An ultrathin sheet of GaTe was studied in PBE+D3, where its mean electron mass equals 0.11 electron masses. Within DFT-PBE, thortveitite (Sc2Si2O7) (C2/m) is found to have a mean electron mass of 2.06 electron masses. ordered In0.75Al0.25N (Pm) (biaxial ε∥ = -0.75%, (100) plane) was studied in optB88-vdW, where its mean electron mass equals 0.08 electron masses. Within LDA (VWN), SrZrO3 (R3m) is found to have a mean electron mass of 0.66 electron masses. Within AM05, ordered ZnS0.5Se0.5 (P3m1) (biaxial ε∥ = +2%, (0001) plane) is found to have a mean electron mass of 0.14 electron masses. Within TASK, ZnBeSe2 (I-42d) is found to have a mean electron mass of 0.23 electron masses. Within DFT-PBEsol, Hf8O13 (R-3) (biaxial ε∥ = +1.6%, (10-10) plane) (remark: doubtful) is found to have a mean electron mass of 0.48 electron masses. AlGaIn2O6 (R3) (uniaxially strained by +2% along [0001], zero transverse strain) was studied in revPBE, where its mean electron mass equals 0.23 electron masses. ZrSi2O6 (C2) (+1% strain applied along the [100] axis) was studied in GLLB-SC, where its mean electron mass equals 0.65 electron masses. Al6Sb5As (Pm) was studied in DFT-PBE, where its mean electron mass equals 0.15 electron masses. PtZrS2Se2 (Pm) was studied in optB86b-vdW (remark: doubtful), where its mean electron mass equals 0.54 electron masses. Within DFT-PBE, GaCu2ScO4 (P-3m1) (biaxial ε∥ = +1.5%, (0001) plane) is found to have a mean electron mass of 0.46 electron masses. InGaAl2O6 (Cm) (+1.5% shear strain between [001] and [010]) was studied in DFT-r2SCAN, where its mean electron mass equals 0.32 electron masses. NbLaPb2O6 (Fm-3m) was studied in PBE+rVV10L, where its mean electron mass equals 0.28 electron masses. Within revPBE+D3(BJ), Al3Cu2AgO6 (C2/m) is found to have a mean electron mass of 0.62 electron masses. Within DFT-PBEsol, AlGa5P6 (Cm) (biaxial ε∥ = -1%, (001) plane) (remark: doubtful) is found to have a mean electron mass of 0.37 electron masses.